{"compound": "hydroxylated monoclinic HfO₂(1̄11) surface with 2.3 terminal and 2.3 bridging OH groups per nm²", "system": "reaction MoO2Cl2 → MoO2Cl* + Cl*, A = 1.31 nm², P = 10 Pa", "method": "transition-state theory on rev-vdW-DF2//r2SCAN+rVV10", "remark": "this method missed its lab check on sticking probabilities; no saddle was found; other bonds change too; the product can fall back, so it assumes a further step that takes 1 s", "common logarithm of the net per-site reaction rate in s⁻¹ at 150 °C, competition from other reactions ignored": 0.1, "common logarithm of the net per-site reaction rate in s⁻¹ at 250 °C, competition from other reactions ignored": 0.3, "common logarithm of the net per-site reaction rate in s⁻¹ at 350 °C, competition from other reactions ignored": 0.2, "common logarithm of the net per-site reaction rate in s⁻¹ at 450 °C, competition from other reactions ignored": -1.3}
{"compound": "amorphous SiO₂ film surface with an areal OH density of 4.1/nm²", "system": "reaction O-[C3H9Si]* + ZnEt2 → O-ZnEt* + [C3H9Si]Et (ZnEt2 = diethylzinc) at a full inhibitor layer of (dimethylamino)trimethylsilane (bound by SiMe3(NMe2) + H* → SiC3H9* + C2H7N; 2.8 per nm²), less one molecule per cell,, A = 1.45 nm², P = 10 Pa", "method": "transition-state theory on rev-vdW-DF2//r2SCAN+rVV10", "remark": "not checked against measurements; one patch of a glass that a learned potential made; the slab has a lower form; with estimated vibrations", "common logarithm of the net per-site reaction rate in s⁻¹ at 150 °C, competition from other reactions ignored": -21.9, "common logarithm of the net per-site reaction rate in s⁻¹ at 250 °C, competition from other reactions ignored": -17.9, "common logarithm of the net per-site reaction rate in s⁻¹ at 350 °C, competition from other reactions ignored": -15.1}
{"compound": "bare (110) face of tungsten", "system": "reaction HfCp(NMe2)3 → C11H22HfN3* + H* (by C-H scission; HfCp(NMe2)3 = (cyclopentadienyl)tris(dimethylamido)hafnium) at a full inhibitor layer of 1-hexyne (bound by BuCCH → C6H9* + ½ H2; 5.4 per nm²), A = 1.48 nm², P = 10 Pa", "method": "transition-state theory on rev-vdW-DF2//r2SCAN+rVV10", "remark": "not checked against measurements; from a constrained structure, not a true saddle; the final products' energy is unknown; with estimated vibrations", "common logarithm of the net per-site reaction rate in s⁻¹ at 150 °C, competition from other reactions ignored": -65.0, "common logarithm of the net per-site reaction rate in s⁻¹ at 250 °C, competition from other reactions ignored": -53.9, "common logarithm of the net per-site reaction rate in s⁻¹ at 350 °C, competition from other reactions ignored": -46.4}
{"compound": "bare Mo(110)", "system": "reaction Ru(tmm)(CO)3 → Ru(tmm)(CO)2* + CO* (Ru(tmm)(CO)3 = tricarbonyl(trimethylenemethane)ruthenium) at a full inhibitor layer of pyridine (bound by pyridine → C5H4N* + ½ H2; 4.6 per nm²), 1.54 nm² cell, gas at 10 Pa", "method": "transition-state theory on optB88-vdW//r2SCAN+rVV10", "remark": "not checked against measurements; from a constrained structure, not a true saddle; the final products' energy is unknown; with estimated vibrations", "common logarithm of the net per-site reaction rate in s⁻¹ at 150 °C, competition from other reactions ignored": -31.4, "common logarithm of the net per-site reaction rate in s⁻¹ at 250 °C, competition from other reactions ignored": -26.0, "common logarithm of the net per-site reaction rate in s⁻¹ at 350 °C, competition from other reactions ignored": -22.2}